At the DFT (r2SCAN) level, Ir2AuSi4 [R-3m] shows an Au NQCC (absolute value) of 422 MHz and a highest zero-field quadrupole resonance frequency of the Au nuclei of 211 MHz.

At the r2SCAN+rVV10 level, C14H12Cl2N2O2Os [C2/c] shows an Os NQCC (absolute value) of 760 MHz, a highest zero-field quadrupole resonance frequency of the Os nuclei of 380 MHz, an electric field gradient Vzz at O of 1.24 ×10²¹ V/m², a η of the EFG at O of 1, an O NQCC (absolute value) of 0.765 MHz and a highest zero-field quadrupole resonance frequency of the O nuclei of 0.203 MHz.

According to DFT (r2SCAN), La4CoIr [Cmmm] has an Ir NQCC (absolute value) of 375 MHz and a highest zero-field quadrupole resonance frequency of the Ir nuclei of 194 MHz.

At the DFT (r2SCAN) level, BaIr2Ga2B [P4/mmm] shows an Ir NQCC (absolute value) of 410 MHz and a highest zero-field quadrupole resonance frequency of the Ir nuclei of 206 MHz.

At the r2SCAN+rVV10 level, LiAuI4 [P2_1/c] shows an Au NQCC (absolute value) of 62.6 MHz and a highest zero-field quadrupole resonance frequency of the Au nuclei of 33.9 MHz.

At the r2SCAN+U level, CuHgMn2O6 [C2/m] shows a Hg NQCC (absolute value) of 527 MHz, a highest zero-field quadrupole resonance frequency of the Hg nuclei of 265 MHz and a η of the EFG at Mn of 0.70.

At the DFT (r2SCAN) level, Ti3NbIr [P-1] shows an Ir NQCC (absolute value) of 248 MHz and a highest zero-field quadrupole resonance frequency of the Ir nuclei of 126 MHz.

At the DFT (r2SCAN) level, ZrNi2Au [I-4m2] shows an Au NQCC (absolute value) of 6.05 MHz and a highest zero-field quadrupole resonance frequency of the Au nuclei of 3.03 MHz.

At the DFT (r2SCAN) level, MnPd8Au2 [C2/m] shows an Au NQCC (absolute value) of 9.92 MHz and a highest zero-field quadrupole resonance frequency of the Au nuclei of 5.35 MHz.

According to r2SCAN+rVV10, CrIrTe4 [C2/m] has an Ir NQCC (absolute value) of 95.1 MHz and a highest zero-field quadrupole resonance frequency of the Ir nuclei of 47.7 MHz.

At the DFT (r2SCAN) level, LaIrCuAl5 [Imm2] shows an Ir NQCC (absolute value) of 44.5 MHz and a highest zero-field quadrupole resonance frequency of the Ir nuclei of 22.9 MHz.

At the DFT (r2SCAN) level, Zr3PdPtAuZn3 [P-6] shows an Au NQCC (absolute value) of 262 MHz and a highest zero-field quadrupole resonance frequency of the Au nuclei of 131 MHz.

According to r2SCAN+rVV10, Rb3K2AuBi2 [R-3m] has an Au NQCC (absolute value) of 596 MHz and a highest zero-field quadrupole resonance frequency of the Au nuclei of 298 MHz.

According to DFT (r2SCAN), Nb2Co3Ir3 [P-6m2] has an Ir NQCC (absolute value) of 192 MHz and a highest zero-field quadrupole resonance frequency of the Ir nuclei of 95.8 MHz.

According to DFT (r2SCAN), CaRuIrGa2 [P4/nmm] has a Ru NQCC (absolute value) of 14.6 MHz, a highest zero-field quadrupole resonance frequency of the Ru nuclei of 4.38 MHz, an electric field gradient Vzz at Ir of -14.5 ×10²¹ V/m², a η of the EFG at Ir of 0.00, an Ir NQCC (absolute value) of 286 MHz and a highest zero-field quadrupole resonance frequency of the Ir nuclei of 143 MHz.

According to DFT (r2SCAN), Sr2NiIrIn4 [Amm2] has an Ir NQCC (absolute value) of 302 MHz and a highest zero-field quadrupole resonance frequency of the Ir nuclei of 151 MHz.

According to r2SCAN+rVV10, Tl2SrHgBr6 [R3] has a Hg NQCC (absolute value) of 32.8 MHz and a highest zero-field quadrupole resonance frequency of the Hg nuclei of 16.4 MHz.

At the DFT (r2SCAN) level, SrAu4Al4 [I4/m] shows an Au NQCC (absolute value) of 462 MHz and a highest zero-field quadrupole resonance frequency of the Au nuclei of 236 MHz.

At the DFT (r2SCAN) level, La2AuZn3Al4 [P-4m2] shows an Au NQCC (absolute value) of 212 MHz and a highest zero-field quadrupole resonance frequency of the Au nuclei of 106 MHz.

According to DFT (r2SCAN), TaNbIr2 [P4/mmm] has a Nb NQCC (absolute value) of 2.28 MHz, a highest zero-field quadrupole resonance frequency of the Nb nuclei of 0.380 MHz, an electric field gradient Vzz at Ir of 4.07 ×10²¹ V/m², a η of the EFG at Ir of 0.12, an Ir NQCC (absolute value) of 80.4 MHz and a highest zero-field quadrupole resonance frequency of the Ir nuclei of 40.3 MHz.

According to DFT (r2SCAN), Mg3Ir2Si [Fd-3m] has an Ir NQCC (absolute value) of 341 MHz and a highest zero-field quadrupole resonance frequency of the Ir nuclei of 171 MHz.

At the DFT (r2SCAN) level, Ba2IrO4 [I4/mmm] shows an Ir NQCC (absolute value) of 327 MHz and a highest zero-field quadrupole resonance frequency of the Ir nuclei of 163 MHz.

At the DFT (r2SCAN) level, Ta2Ir2In [P4/mbm] shows an Ir NQCC (absolute value) of 254 MHz and a highest zero-field quadrupole resonance frequency of the Ir nuclei of 136 MHz.

At the DFT (r2SCAN) level, BaIrTeO6 [P312] shows an Ir NQCC (absolute value) of 611 MHz and a highest zero-field quadrupole resonance frequency of the Ir nuclei of 315 MHz.